At the PBEsol level, Cu substituting for Zn in rutile ZnF2 (space group P42/mnm) (1 in 8) shows a total spin moment m$_s$ of the cell of 1 Bohr magnetons and a largest atomic spin magnetic moment of 0.727 Bohr magnetons. At the HSE06 level, ordered Cs$_{0.25}$K$_{0.75}$Cl (space group Pm$\bar{3}$m, no. 221) (remark: doubtful: it includes the strain energy of another functional's geometry) shows an energy relative to the composition-weighted average of KCl and CsCl in their Fm$\bar{3}$m forms of 35.79 meV per atom. At the PBEsol level, the GaAl$_2$As$_2$P (11$\bar{2}$0) surface (space group P3m1, no. 156) (t$_{film}$ = 4.0 Å) shows an ionization energy of 5.62 eV. At the PET-OMat-S (machine-learned potential) level, the NbNiAl$_2$ (100) surface (space group I$\bar{4}$m2, no. 119) (t$_{film}$ = 7.5 Å) shows an E$_{surf}$ of 1.72 J/m2. At the PBE level, the ordered W$_{0.5}$Mo$_{0.5}$ (010) surface (space group Cmmm, no. 65) (t$_{film}$ = 13.5 Å) shows an E$_{surf}$ of 3.02 J/m2. According to LDA, a substitutional As impurity at the S site (site 2 of 4) in ordered W$_{0.75}$Mo$_{0.25}$STe (space group Pm, no. 6) (sublattice concentration 1/8) has a D(E) averaged from about 0.4 eV below to about 0.4 eV above E$_F$ of 0.284 states/eV per atom. According to r2SCAN, Si substituting for Al (site 2 of 3) in Ga4Al3As7 (space group R3m) (1 in 9) has an energy of substitution of 2.20 eV. As measured, NbSe2 (P63/mmc) has a = 3.446, c = 12.55 Å (2H). At the PBE+D3(BJ) level, NbSe$_2$ (space group P6$_3$/mmc, no. 194) shows a lattice constant a of 3.420 Å and a unit-cell parameter c of 12.13 Å. According to PBEsol, In$_2$CS (space group P3m1, no. 156) has a ΔE$_f$ of 0.25 eV/atom. According to r2SCAN, Ir$_3$Pd$_2$Ni$_3$Si$_4$ (space group Pm, no. 6) (remark: doubtful: it includes the strain energy of another functional's geometry) has a ΔE$_f$ of -0.51 eV/atom. At the r2SCAN level, the PtPdSe$_2$S$_2$ (010) surface (space group P2$_1$/c, no. 14) (t$_{film}$ = 5.6 Å) shows an ionization energy of 5.24 eV. At the PBE level, a sheet of HfSnSeSTe2 shows a D(E) averaged from about 0.4 eV below to about 0.4 eV above E$_F$ of 0.257 states/eV per atom and a mixing enthalpy ΔH$_{mix}$ with respect to HfSnSe$_2$Te$_2$ and HfSnS$_2$Te$_2$ in the same 2D structure of 1.342 meV per atom.